DFT results

MgCdSi2P4 (I-4) (at 600 K) was studied in DFT (r2SCAN), where its phonon thermal conductivity equals 6.1 W/(m K), its isotopically pure κ_ph equals 6.1 W/(m K), its phonon thermal conductivity κ_ph in grains of size 100 nm equals 3.1 W/(m K), its phononic thermal diffusivity equals 3.2 mm²/s, its constant-volume volumetric heat capacity ρc_v equals 1.88 MJ/(m³ K) and its heat-capacity-weighted mean anharmonic linewidth relative to frequency (%) equals 1.7. PdGeS (No. 29) was studied in DFT (r2SCAN), where its elastic tensor component C11 equals 234 GPa, its elastic tensor component C12 equals 65.0 GPa, its elastic tensor component C13 equals 61.0 GPa, its elastic tensor component C22 equals 233 GPa, its elastic tensor component C23 equals 54.3 GPa and its elastic tensor component C33 equals 241 GPa.